DFT-r2SCAN predicts that interstitial O near the interface of monoclinic HfO2(001) on amorphous SiO2 (5.5 Å into the amorphous SiO2 from interface 1, bonded to 1 O at charge +2, bonded to 2 Si at charge -2) (remark: one site in one model; a metastable level in HSE06; includes a wider rearrangement of the stack; not converged with the cell's size; its depth differs with its charge; the same calculation in HSE06 missed its lab check) has a (-1/-2) charge transition level above the VBM of monoclinic HfO₂ of 0.11 eV.